vdW-DF-cx run on Al8PAs3Sb4 [Pm], neutral Al monovacancy (site 5 of 8), periodic cell with 32 atoms finished: maximum local spin moment = 0.131 μB
SOGGA11 run on MnRh2S4 [I41/amd] finished: maximum local spin moment = 3.918 μB